r²SCAN+U predicts that orthorhombic MgNi<sub>2</sub>O<sub>4</sub> [Pmma, No. 51] has a maximum local moment m<sub>max</sub> of 1.69 μ_B, a magnetization of 0.00 T and an energy change from FM to the most stable non-FM ordering of -34 meV per magnetic atom.

DFT-r2SCAN gives rhombohedral CoPd [R-3m, No. 166] a maximum local moment m<sub>max</sub> of 2.09 μ_B, a magnetization of 1.00 T, a magnitude of the spin polarization at the Fermi level of 68 % and an energy change from FM to the most stable non-FM ordering of 15 meV per magnetic atom. Experiment gives CoPd (phase not stated) a saturation moment per atom of 1.16 μB. Experiment gives CoPd (phase not stated) an ordered moment of 2 μB (for Co, neutron diffraction).

DFT-PBEsol predicts that V5Se8 [P-1] has a maximum local moment m<sub>max</sub> of 1.38 μ_B, a magnetization of 0.00 T, a magnitude of the spin polarization at the Fermi level of 0.00 % and an energy change from FM to the most stable non-FM ordering of -15 meV per magnetic atom.

optB86b-vdW predicts that Cs2La2AsS2 [R-3m] has a maximum local moment m<sub>max</sub> of 0.14 μ_B, a magnetization of 0.02 T and a magnitude of the spin polarization at the Fermi level of 19 %.

DFT-r2SCAN gives tetragonal Hf<sub>2</sub>CoPb [P4/nmm, No. 129] (remark: the magnetic order is undecided) a maximum local moment m<sub>max</sub> of 1.52 μ_B, a magnetization of 0.00 T, a magnitude of the spin polarization at the Fermi level of 0.00 % and an energy change from FM to the most stable non-FM ordering of -2.2 meV per magnetic atom.

DFT-r2SCAN gives orthorhombic CeTbSe<sub>3</sub> [Fddd, No. 70] (remark: 4f moments left out; the magnetic order is undecided) a maximum local moment m<sub>max</sub> of 1.02 μ_B, a magnetization of 0.00 T and an energy change from FM to the most stable non-FM ordering of -1 meV per magnetic atom.

DFT-r2SCAN predicts that tetragonal CoNiPt<sub>2</sub> [P4/mmm, No. 123] has a maximum local moment m<sub>max</sub> of 2.22 μ_B, a magnetization of 0.83 T, a magnitude of the spin polarization at the Fermi level of 59 % and an energy change from FM to the most stable non-FM ordering of 45 meV per magnetic atom.

DFT-r2SCAN gives orthorhombic CoNi<sub>2</sub> [Immm, No. 71] a maximum local moment m<sub>max</sub> of 2.03 μ_B, a magnetization of 1.20 T, a magnitude of the spin polarization at the Fermi level of 64 % and an energy change from FM to the most stable non-FM ordering of 91 meV per magnetic atom.